DFT results

According to PBEsol with the dimer method, Cd knocked out of GaP has an Ea (return) of 0.273 eV.

According to PBEsol with the dimer method, Tl knocked out of GaAs at +1% strain has an Ea (return) of 0.105 eV.